Computed values

Q: What does DFT-PBEsol give for Ba$_2$F$_2$IBr [P2$_1$/m] (2/2 SL)?
A: The mean separation ⟨d⟩ between iodine and its 18 closest neighbors is 3.886 Å and the mean separation ⟨d⟩ between bromine and its 18 closest neighbors is 3.850 Å.